DFT results

DFT (r2SCAN) gives CeCuGe2 in Cmcm a cerium 5d density of states at the Fermi energy per eV per cerium atom of 0.32, a cerium 4f density of states at the Fermi energy per eV per cerium atom of 0.60, a copper 3d density of states at the Fermi energy per eV per copper atom of 0.099, a germanium 4s density of states at the Fermi energy per eV per germanium atom of 0.046 and a germanium 4p density of states at the Fermi energy per eV per germanium atom of 0.25.

r2SCAN+rVV10 gives Rb3Re2NCl10 in I4/mmm a m_h* (ab plane) of 13 m0 and a hole effective mass along [001] of 14 m0.

DFT (r2SCAN) gives TiTa2Mn3 in P4/mmm an unscreened Drude plasma energy of 4.90 eV, a minimum Drude plasma frequency over polarization directions of 4.70 eV, a lowest plasmon energy of 21.77 eV, a solar absorptance of an opaque sample of 44 %, a VLT (10 nm film) of 12 % and a spectral extent of optical hyperbolicity of 0.00 eV.

DFT (r2SCAN) gives MgTa2Ir3 intermetallic in P4/mmm a calculated E_g^SOC of 0.00 eV.

r2SCAN with spin–orbit coupling gives Ba2CuN2 in I4/mmm a magnetocrystalline anisotropy constant of -1.09 MJ/m³, a MAE of -0.73 meV per magnetic atom and a magnetic polarization J (spin only) of 0.11 T.

r2SCAN+rVV10 predicts that the silver scandium telluride AgScTe2 in P2/m has a mean net atomic charge of Ag from Bader analysis of 0.21 e, a mean net atomic charge of Sc from Bader analysis of 1.69 e and a mean net atomic charge of Te from Bader analysis of -0.95 e.

DFT (r2SCAN) gives the potassium lithium plutonium oxide KLiPu2O4 in Cmcm a conduction-band effective mass along a of 0.99 m0, an electron effective mass m_e* along the b direction of 2.4 m0 and an electron effective mass m_e* along the c direction of 17 m0.

DFT (r2SCAN) gives the strontium platinum rhodium oxide Sr2PtRhO6 in C2/m a mean net atomic charge of Sr from Bader analysis of 1.63 e, a mean net atomic charge of Pt from Bader analysis of 1.59 e, a mean net atomic charge of Rh from Bader analysis of 1.60 e and a mean net atomic charge of O from Bader analysis of -1.07 e.

r2SCAN+rVV10 gives 121Sb Mössbauer spectroscopy of potassium cesium antimonide in Fm-3m a Sb Mössbauer isomer shift with respect to InSb of 1.16 mm/s and a Sb Mössbauer quadrupole coupling constant e²qQ of 0.00 mm/s.

DFT (r2SCAN) predicts that K3ReTeO8 in R3m has an electric field gradient (EFG) V_zz at rhenium nuclei of 0.167 ×10²¹ V/m², a rhenium electric field gradient (EFG) asymmetry parameter of 0.00, a magnitude of the Re quadrupole coupling constant of 7.81 MHz, a highest-frequency Re NQR line of 2.34 MHz, an electric field gradient (EFG) V_zz at tellurium nuclei of -0.056 ×10²¹ V/m² and a tellurium electric field gradient (EFG) asymmetry parameter of 0.00.

DFT (r2SCAN) gives Y2Au4Zn intermetallic in C2/m an imaginary part of the dielectric constant due to interband transitions at 0.5 eV of 59, an imaginary part of the dielectric constant due to interband transitions at 0.75 eV of 28, an imaginary part of the dielectric constant due to interband transitions at 1 eV of 26, an imaginary part of the dielectric constant due to interband transitions at 1.25 eV of 24, an imaginary part of the dielectric constant due to interband transitions at 1.5 eV of 20 and an imaginary part of the dielectric constant due to interband transitions at 2 eV of 20.

r2SCAN+rVV10 predicts that the tin bismuth telluride Sn2BiTe in I41/amd has a DOS-weighted average of E − E_F over occupied Bi 6p states of -2.78 eV, an occupation n_5s per Te atom of 1.8, a DOS-weighted average of E − E_F over occupied Te 5s states of -11.56 eV, an occupation n_5p per Te atom of 4.2 and a DOS-weighted average of E − E_F over occupied Te 5p states of -3.13 eV.